According to r²SCAN, a V_Zn[0] center in cesium gold zinc selenide (CsAuZnSe2) [C2/m] (30-site supercell) has a mean outward shift of the defect site's first shell of neighbours of 0.086 Å and a largest shift of a host atom of 0.147 Å.
At the r²SCAN level, the intermetallic Y4RuCu3 (110) surface [P4/mmm] (t_film = 4.8 Å) shows a density of states within about 0.2 eV of the Fermi level of 0.807 states/eV per atom.
At the r²SCAN level, PtCu2Al [F-43m] shows a formation energy of -0.49 eV per atom.
At the LDA level, a (110)-oriented surface of yttrium hexaboride (YB6) [Pm-3m] (t_film = 11.5 Å) shows a density of states within about 0.2 eV of the Fermi level of 0.187 states/eV per atom.
According to PBEsol, Zr3Ti4N7 [R-3m] has an elastic constant C33 of 479.1 GPa, an elastic constant C44 of 209.4 GPa and a Poisson's ratio (Hill average) of 0.238.
At the r²SCAN level, a Sn_Y[0] center in lanthanum yttrium tin oxide (La2Y2Sn2O) [I4/mmm] (supercell size: 35 atoms, reference: pure elements) shows a formation energy of 2.17 eV.
At the r2SCAN+rVV10 level, a V_Ga[0] center (site 1 of 3) in Ga3Al2N2P3 [Cm] (30-site supercell) shows a net spin moment of the cell of 1 μB and a largest spin moment on one atom of 0.389 μB.
At the LDA level, the intermetallic VMo4 (100) surface [C2/m] (t_film = 12.6 Å) shows a work function of 4.40 eV.
According to HSE06, intermetallic Y3Ag2Al7 [R-3m] has an elastic constant C33 of 179.5 GPa, an elastic constant C44 of 59.24 GPa and a Poisson's ratio (Hill average) of 0.217.
According to HSE06, the ordered Cd0.2Zn0.8Se0.2Te0.8 (100) surface [Imm2] (t_film = 8.6 Å) has a surface energy of 0.27 J/m².
According to r²SCAN, ordered Hf0.5Ti1.5Sn [Amm2] has a density of states within about 0.4 eV of the Fermi level of 0.761 states/eV per atom and an energy of mixing from Ti2Sn and Hf2Sn in the P63/mmc structure of 53.4 meV/atom.
At the HISS level, a (10-11)-oriented surface of copper tin phosphide (Cu2SnP2) [P-3m1] (t_film = 5.9 Å) (remark: doubtful: it includes the strain energy of another functional's geometry) shows a surface energy of 0.55 J/m².
According to r²SCAN, the intermetallic Y2HfRh2 (100) surface [P4/mbm] (t_film = 10.4 Å) has a calculated band gap of 0.00 eV.
According to vdW-DF-cx, the ordered Hf0.5Ti0.5Se2 (110) surface [Imma] (t_film = 12.9 Å) has an ionization energy of 5.32 eV.
At the r²SCAN level, a (11-20)-oriented surface of heterogenite (HCoO2) [R-3m] (t_film = 11.4 Å) shows a largest spin moment on one atom of 2.744 μB.
At the PBEsol level, a (11-20)-oriented surface of copper indium disulfide (CuInS2) [R3m] (t_film = 7.8 Å) shows an ionization energy of 4.87 eV. When CuInS2 (I-42d) is measured, the ionisation energy is 5.05 eV.
At the PBEsol level, a H_i[0] center in hafnium zirconium nitride (Hf3Zr4N7) [C2/m] (supercell size: 42 atoms, reference: pure elements) shows a formation energy of 1.28 eV.
At the HSEsol level, intermetallic PtAg [R-3m] shows a density of states within about 0.2 eV of the Fermi level of 0.425 states/eV per atom and a mean Fermi velocity of 8.242 10⁵ m/s.
At the HSE06 level, mercury zinc selenide (HgZn2Se3) [Cc] shows a formation energy of -0.68 eV per atom.
According to TM, a Mn_Co[0] center in intermetallic HfNbMnCo [F-43m] (32-site supercell) has a density of states within about 0.4 eV of the Fermi level of 0.558 states/eV per atom, a spin polarisation near the Fermi level of 43.93 %, a net spin moment of the cell of 6.971 μB and a largest spin moment on one atom of 1.263 μB.
According to r²SCAN, a V_Ag[0] center in CsAgSiAs2 [C2/m] (30-site supercell) (remark: doubtful: the moment doesn't fit the electron count, so bands are partly filled on this k-mesh) has a net spin moment of the cell of 0.519 μB and a largest spin moment on one atom of 0.089 μB.
According to BEEF-vdW, a Cd_Ga center (site 1 of 3) in ordered In0.25Ga0.75As0.75Sb0.25 [R3m] (1 of 12 replaced) has a density of states within about 0.4 eV of the Fermi level of 0.093 states/eV per atom.
At the PBEsol level, a Zr_Ti center (site 1 of 2) in titanium niobium molybdenum nitride (Ti2NbMo3N6) [R3] (1 of 8 replaced) shows a density of states within about 0.4 eV of the Fermi level of 0.344 states/eV per atom.
According to SG4, a Sc_Pt[0] center in intermetallic ScHfPt [Pnma] (24-site supercell) has a density of states within about 0.4 eV of the Fermi level of 0.865 states/eV per atom.
According to PET-OMat-S (machine-learned potential), Sn substituting for Si in YAu2Si2 [I4/mmm] (1 in 10) has a substitution energy of 0.61 eV.
At the PBEsol level, In substituting for Cd (site 2 of 2) in CdZnO2 [P2] (1 in 6) shows a substitution energy of -0.80 eV.
According to BEEF-vdW, a Ge_Al center (next to 2 Ir and 6 Rh) in intermetallic IrRh5Al6 [C2/m] (1 of 18 replaced) (remark: doubtful: it includes the strain energy of another functional's geometry) has a substitution energy of 1.96 eV.
At the PBEsol level, the Sc5AsTe5 (100) surface [C2/m] (t_film = 12.0 Å) shows a work function of 4.00 eV.
According to r²SCAN, a V_Cd[0] center (next to 1 Se and 3 Te) in ordered Cd0.6Hg0.4Se0.4Te0.6 [Cm] (supercell size: 30 atoms, reference: pure elements) (remark: doubtful) has a formation energy of 2.81 eV.
According to HSE06, a (010)-oriented surface of titanium chromium nitride (Ti5CrN6) [C2/m] (t_film = 13.3 Å) (remark: not the ground state) has a calculated band gap of 0.00 eV.
According to SevenNet-0 (machine-learned potential), intermetallic PtAg3HgCu3 [Pmmm] has a shear modulus (Hill average) of 24.87 GPa, a Young's modulus (Hill average) of 69.43 GPa, a highest zone-centre vibration of the computed cell of 173.3 cm⁻¹, a Poisson's ratio (Hill average) of 0.396, a longitudinal speed of sound in a polycrystal of 3.499 km/s and a transverse speed of sound in a polycrystal of 1.453 km/s.
At the PBEsol level, a Sn_Ni[0] center (next to 10 Ni and 2 Sn) in intermetallic Ni5Sn [R32] (24-site supercell) shows a density of states within about 0.4 eV of the Fermi level of 1.230 states/eV per atom and a largest spin moment on one atom of 0.000 μB.